Computed values

tetragonal P4mm PbTiO3(001) ferroelectric capacitor with Pt(001) electrodes under short-circuit boundary conditions, 9 cation planes thick, ending in TiO2, fcc Pt strained to fit the film, abrupt single-domain model, planes counted from the interface that the polarization points away from / r2SCAN+rVV10 (remark: not checked against measurements) / average atoms-in-molecules (AIM) charge per cation in cation layer 1 2.23 e / average atoms-in-molecules (AIM) charge per cation in cation layer 2 1.44 e / average atoms-in-molecules (AIM) charge per cation in cation layer 3 2.30 e / average atoms-in-molecules (AIM) charge per cation in cation layer 4 1.43 e / average atoms-in-molecules (AIM) charge per cation in cation layer 5 2.30 e / average atoms-in-molecules (AIM) charge per cation in cation layer 6 1.43 e
InF3(01-12) facet, reaction In* + 3 F* + HCOOH(g) → In vacancy + InF2(HCOO)(g) + HF(g) at a top In atom (originally bonded to 6 F), A = 1.17 nm² per surface cell / r2SCAN+rVV10 (remark: this method missed its lab check on which materials etch) / ΔE_rxn per atom removed (overall reaction) 4.44 eV
aqueous [Co(C4H4NO2)(H2O)5]⁺, octahedral, quartet, ligand bound by 1 amide N; ligand, in any protonation state: succinimidate / B3LYP-D4/C-PCM with no outer waters / O–H distance for the bond involving the most positive hydrogen atom 0.971 Å / ZPE 535.2 kJ/mol / cobalt coordination number (CN) 6
N in place of one Si atom 0.4 Å below the Sc-terminated ScSi(010) surface, axes c < a < b, N relaxes off the site / rev-vdW-DF2 (remark: this method missed its lab check on pure metals; run without spin, though it may be magnetic; a host atom moved far off its site) / substitution energy E_sub with NH3 gas minus 3/2 H2 as the N reservoir and solid Si as the Si reservoir 1.02 eV / energy of segregation from the corresponding site 5.4 Å deep to this site (negative if favorable) -0.54 eV